First-principles data

| Crystal | Space group | Case | Theory | Remark | Result |
|---|---|---|---|---|---|
| In2NP | P3m1 | +0.75% isotropic strain within the (0001) plane | SevenNet-0+D3(BJ) (machine-learned potential) | - | strain energy 0.838 meV per atom; mean biaxial stress (tension positive) 0.884 GPa |
| Ta2Pd | I4/mmm | - | AM05 | without LO-TO splitting | highest phonon wavenumber at q = 0 (without LO–TO splitting) 174 cm-1 |